When gaseous PtF3 (10 Pa in 100 Pa of N2) is calculated with unimolecular rate theory on ωB97M-V//PBE0-D3(BJ) (remark: this method missed its lab check on main-group rates; spin-orbit coupling is treated only roughly), the log10 of the upper limit to the total single-step unimolecular decomposition rate in s⁻¹ at 100 °C is -18.1, the log10 of the upper limit to the total single-step unimolecular decomposition rate in s⁻¹ at 200 °C is -11.9, the log10 of the upper limit to the total single-step unimolecular decomposition rate in s⁻¹ at 300 °C is -7.9, the log10 of the upper limit to the total single-step unimolecular decomposition rate in s⁻¹ at 400 °C is -5.2 and the temperature at which the upper bound on the total single-step unimolecular decomposition rate constant reaches 0.01 s⁻¹ is 575 °C.

When an O atom (bonded to 4 Zn; 3.68 Å from the defect) at interstitial H (charge +1; as a hydroxyl; nearest metals Zn at 2.5 Å, Zn at 2.6 Å, Zn at 2.6 Å, Zn at 2.7 Å and Zn at 2.7 Å) in amorphous InZnO_x (In/Zn = 1/1) is calculated with HSE06 on r2SCAN geometries (remark: such values missed their lab check; a learned potential made the glass; the structure isn't a minimum in HSE06; includes a lasting rearrangement of the glass), the NQCC C_Q for ¹⁷O is -1.20 MHz.

When a Cl atom (in Al2Cl5; bonded to Al; one of 2 alike) of reacted Al2Cl6 (split into Al2Cl5 (on Cu) and Cl (on Cu)) on bare Cu(111) (coverage 1.14 per nm²) is calculated with r2SCAN ΔSCF on r2SCAN+rVV10 geometries (remark: its lab check passed, but had no case like this; other products may be lower), the binding energy Eb of the chlorine 2p3/2 level with respect to the Fermi energy after calibration to one experimental line is 198.50 eV.

When clean NiAl(110) is calculated with RPBE ΔSCF on r2SCAN+rVV10 geometries (remark: its lab check passed, but had no case like this; its calibration, in a metal, may not carry over), the binding energy of aluminum 2p3/2 core electrons in the bulk interior, relative to the Fermi energy and calibrated to one measured line is 72.48 eV.

When gaseous Cl2O (name: dichlorine monoxide) is calculated with B2GP-PLYP-D3(BJ)//ωB97X-D3(BJ) (remark: not checked against measurements), the vertical IE is 10.87 eV, the vertical EA is 1.07 eV, the AEA (highly stretched anion) is 2.53 eV and the vertical detachment energy (VDE) of the highly stretched anion is 3.84 eV.

We ran PBE0-D3(BJ)//ωB97X-D3(BJ) on the gas-phase dissociative ionization e⁻ + Ru(EtCp)2 → Ru(EtCp)⁺ + EtCp + 2 e⁻ (remark: not checked against measurements) and found that its thermochemical threshold at 0 K is 11.35 eV.

We ran B3LYP-D4/C-PCM on the transition state in the aqueous cleavage of the Sn-O bond of Sn(OH)3-OZn(OH)(H2O)2 (a cluster model of an oxide of In, Ga, Zn or Sn, such as IGZO or ITO) by OH⁻ (3 further explicit waters, etchant at 1 mol/L, hydrolysis; at this point: Sn-O breaks) and found that its Sn-O bond distance (bond to the leaving group) is 3.140 Å and its magnitude of the imaginary vibrational frequency is 93 cm-1.

When substitutional carbon paired with substitutional gallium in silicon (charge -1, atom: Ga with 1 C at 2.15 Å and 3 Si at 2.44 Å, part of the defect) is calculated with PBEsol ΔSCF on r2SCAN geometries (remark: such values missed their lab check, which had only other elements; one k-point can split like atoms by about 0.3 eV), the ΔEB(Ga 2p) relative to Ga_Si (q = -1) is 0.35 eV.

When Mo(C6H6)2 adsorbed on a full inhibitor layer of acetylacetone (enol) (bound by Hacac + OH* → C5H7O2* + H2O; 3.6 per nm²), less one molecule per cell, on a-Al2O3 slab with 7.2 surface OH per nm² (1.11 nm² cell, gas at 10 Pa) is calculated with transition-state theory on HSE06-D3(BJ)//r2SCAN+rVV10 (remark: not checked against measurements; a structure isn't fully relaxed; one patch of a glass that a learned potential made; the slab has a lower form; with estimated vibrations), the common logarithm of the fraction of sites occupied by the intact molecule at equilibrium at 250 °C, disregarding reactions is -7.8.

We ran binary-encounter-Bethe (BEB) theory on Hartree-Fock orbitals with an ωB97M-V threshold on gaseous MgH(NEtMe) (name: (ethylmethylamido)hydridomagnesium) (remark: not checked against measurements) and found that its peak electron-impact total ionization cross section (TICS) is 14.0 Å² and its electron kinetic energy at the ionisation cross-section peak (E_peak) is 68 eV.

We ran transition-state theory on HSE06-D3(BJ)//r2SCAN+rVV10 on (diethylamino)trimethylsilane adsorbed on amorphous Si3N4 with 4.3 NH2 and 4.3 NH per 100 Å² of surface (1.16 nm² cell, gas at 10 Pa) (remark: not checked against measurements; one patch of a glass that a learned potential made; the slab has a lower form) and found that its common logarithm of the fraction of sites occupied by the intact molecule at equilibrium at 250 °C, disregarding reactions is -6.5.

We ran PBE0-D3(BJ)//ωB97X-D3(BJ) on gaseous Ni(NH2) (name: amidonickel) (remark: not checked against measurements) and found that its vertical IE is 7.47 eV and its vertical EA is 0.74 eV.